Calculated properties

We ran phonons alone in r2SCAN, at 300 K on Rh3Zn2Al (P-3m1, #164) (spin-orbit: if heavy) and found that its resistivity due to phonon scattering at room temperature, calculated with the r2SCAN functional and any correction for spin-orbit interaction is 3.66 μΩ·cm and its electronic mean free path ℓ at room temperature from r²SCAN, with any spin–orbit coupling correction included is 27.7 nm.
We ran PBEsol on Co3RuGa4 (I4/mmm, #139) and found that its density ρ is 9.65 g/cc, its energy relative to the most stable decomposition products is 2 meV per atom and its Fermi-level density of states is 0.32 per eV per atom.
When MnCoIr4Al2 (P4/mmm) is calculated with r2SCAN, the bulk modulus K is 244 GPa.
When MnPd2F6 (C2/m) is calculated with r2SCAN+U, the mean atomic volume is 13.8 Å³/atom.
We ran HSE06, of the electrons alone, at long wavelengths on Sc2(CH2O2N)(OCN)(OH)3F (P1, #1) and found that its birefringence δ is 0.196 and its index of refraction is 1.592.
When TlAgZn2As2Se6 (I222, #23) (temperature: 300) is calculated with r2SCAN, the phonon thermal conductivity along the c axis at room temperature from r2SCAN Boltzmann transport calculations is 0.35 W/m-K.
We ran strained cells' stresses (r2SCAN+rVV10) on Sr2ZnAs2 (Ibam) (temperature: 600, bands: hse06, carriers: holes, doping: 19) and found that its longitudinal modulus used as AMSET input is 89 GPa.
We ran r2SCAN on Nb3C4 (Pm-3m, #221) and found that its G-modulus is 148 GPa and its modulus of elasticity in tension is 374 GPa.
We ran phonons alone in r2SCAN, at 300 K on Mo2SiP (P-6m2, #187) (spin-orbit: if heavy) and found that its phonon-limited electrical resistivity at room temperature is 17.92 μΩ·cm and its electronic mean free path ℓ at room temperature from r²SCAN, with any spin–orbit coupling correction included is 7.5 nm.
We ran G0W0 with spin-orbit coupling on PtIn2Se4 (I4/m, #87) and found that its calculated energy band gap is 2.36 eV.
When NaN (Pnma, #62) is calculated with r2SCAN, the density ρ is 2.24 g/cc and the cohesive energy Ec is 3.02 eV/atom.
When the (01-12) face of IrSn4 (P3121, #152) is calculated with r2SCAN, the surface energy per unit area is 0.79 J m⁻².
When Na2BiSbSe4 (P21/c) is calculated with r2SCAN, the mean atomic volume is 26.7 Å³/atom.
When Ce2AuP2O (P-1, #2) is calculated with Boltzmann equation in r2SCAN (remark: without scattering by spins), the highest-to-lowest directional ratio of lattice thermal conductivity κl at room temperature obtained by solving the BTE with r2SCAN force constants is 2.56, the 300 K lattice thermal conductivity (LTC) in the lowest-κ direction from r2SCAN Boltzmann transport calculations is 1.71 W/m-K and the isotropic average of the lattice thermal conductivity at room temperature at the r2SCAN level is 2.9 W/m-K.
When TaNb5Sn2 (P-4m2) is calculated with r2SCAN, the G-modulus is 44 GPa and the modulus of elasticity in tension is 122 GPa.
We ran r2SCAN on the (13-41) surface of Nb12SnGe3 (R-3c) and found that its surface energy per unit area is 2.12 J m⁻².
We ran PBEsol on SnC2 (Pa-3, #205) and found that its G-modulus is 66 GPa and its modulus of elasticity in tension is 162 GPa.
When GaSeBr (Pnnm, #58) is calculated with HSE06+D3, the net magnetic moment μ is 0.00 μB/atom.
When cristobalite-like germanium diselenide (I-42d, #122) is calculated with r2SCAN+rVV10, the G-modulus is 14 GPa and the modulus of elasticity in tension is 35 GPa. Measurements on GeSe2 (amorphous) find a shear modulus of 10 GPa and a Young's modulus of 27.5 GPa.
When PbPt2S3 (P41212, #92) is calculated with r2SCAN, the ΔEf is -0.54 eV/atom.
When HfAlSi (Cmcm, #63) is calculated with r2SCAN, the mean atomic volume is 16.9 Å³/atom.
We ran r2SCAN on LaRh3O6 (Cmmm) and found that its calculated energy band gap is 0.00 eV.
We ran r2SCAN on Cs3YBiSb (Pccm, #49) and found that its BTE-calculated LTC along the a axis at room temperature using r2SCAN is 0.32 W/m-K, its lattice thermal conductivity along the b axis at room temperature (BTE, r2SCAN) is 0.27 W/m-K, its phonon thermal conductivity along the c axis at room temperature from r2SCAN Boltzmann transport calculations is 0.62 W/m-K, its phonon mean-free-path at a normalised accumulated thermal conductivity of 0.5 at room temperature (Peierls–Boltzmann equation, r²SCAN) is 9.5 nm, its isotopically pure average lattice thermal conductivity at room temperature (r2SCAN, BTE) is 0.40 W/m-K and its fractional four-phonon contribution to the inverse lifetime of heat-carrying phonons at room temperature from Boltzmann transport theory at the r2SCAN level is 12.5 %.
We ran r2SCAN on the (100) surface of CaIn4Pb4 (I4/mmm) and found that its work function φ is 3.81 eV.